Simulation summary

GdAgTl in P63/mmc; PBE; density ρ: 10.50 g/cm3; energy above the lowest-energy combination of other phases: -8 meV per atom; crystal binding energy relative to isolated atoms: 3.05 eV per atom; D(EF): 0.73 per eV per atom
MgNi3O4 in Pm-3m; r2SCAN+U; density ρ: 5.99 g/cm3; energy above the lowest-energy combination of other phases: -7 meV per atom
LiCrVF6 in P-31c; PBE; density ρ: 3.70 g/cm3; energy above the lowest-energy combination of other phases: 36 meV per atom; crystal binding energy relative to isolated atoms: 4.70 eV per atom
KLiZnTe2 in I-4m2, No. 119; r²SCAN; density ρ: 4.24 g/cm3; energy above the lowest-energy combination of other phases: -11 meV per atom; crystal binding energy relative to isolated atoms: 2.70 eV per atom
Ca5Si2N6 in C2/m; r²SCAN; density ρ: 3.06 g/cm3; energy above the lowest-energy combination of other phases: 18 meV per atom; crystal binding energy relative to isolated atoms: 5.06 eV per atom
Ba6Ni2O9 in R-3, No. 148; r2SCAN+U; density ρ: 5.89 g/cm3; energy above the lowest-energy combination of other phases: 26 meV per atom
Sr2LaFe2O7 in I4/mmm, No. 139; r²SCAN; density ρ: 5.90 g/cm3; energy above the lowest-energy combination of other phases: 7 meV per atom; crystal binding energy relative to isolated atoms: 5.69 eV per atom; D(EF): 0.05 per eV per atom
W7Ir11Zn2 in Pmm2; PBE; density ρ: 19.67 g/cm3; crystal binding energy relative to isolated atoms: 7.35 eV per atom; D(EF): 0.62 per eV per atom